NaBiCo₂O₆ [#146]
functional: r2SCAN
total magnetic moment per atom: 0.00 μB per atom

Rb9Mn2Te4Cl5 [I4/mmm]
functional: r²SCAN+rVV10
volume: 38.0 Å3/atom

YO(OH) [P21/m]
functional: HSE06
calculated energy gap: 5.81 eV

HfNiBeB₃ [#38]
functional: r2SCAN
volume: 9.1 Å3/atom

CaUO4 [R-3m]
functional: PBE
enthalpy of formation: -3.21 eV/atom
observed: formation enthalpy = -1998.3 kJ/mol (298 K)

KPaUO₆ [#129]
functional: r²SCAN+U
total magnetic moment per atom: 0.00 μB per atom

Ca₂Co₂RuGe₅ [#72]
functional: r2SCAN
mass per unit volume: 6.58 g/cm^3
energy above the lowest-energy combination of other phases: 29 meV/atom
atomisation energy per atom: 4.34 eV/atom
density of states at the Fermi level: 0.36 per eV per atom

BaCr₂H₆ [#65]
functional: r2SCAN
total magnetic moment per atom: 0.00 μB per atom

TaC [#194]
functional: r2SCAN
enthalpy of formation: -0.67 eV/atom
observed: TaC (fcc, Fm-3m): formation enthalpy = -150.7 kJ/mol (298 K)

BaCaSn [P-62m]
functional: PBE
enthalpy of formation: -0.65 eV/atom

KZnAs [#194], temperature: 300
functional: Boltzmann equation in PET-MAD, on a structure that the potential relaxed and DFT didn't
relative weight of the Wigner coherence term in κ_lat at 300 K (BTE with an ML interatomic potential): 2 %
relative contribution of four-phonon processes to the scattering of heat-carrying modes at 300 K, from the Boltzmann transport equation with a machine-learned potential: 16 %
κ-weighted median phonon MFP (MLIP, BTE, 300 K): 21.0 nm

LiMgVF₇ [#1]
functional: r²SCAN+U
remark: the magnetic order is undecided
total magnetic moment per atom: 0.10 μB per atom

LaLuSe₃ [#63]
functional: GW (G₀W₀@r²SCAN)
calculated energy gap: 1.65 eV

WO₃ [#14]
functional: r²SCAN+rVV10
total magnetic moment per atom: 0.00 μB per atom

CdInAlTe₄ [#82]
functional: DD-r²SCANH with spin-orbit coupling
calculated energy gap: 2.10 eV

BaCo₂Ga₂ [#139]
functional: r2SCAN
volume: 20.8 Å3/atom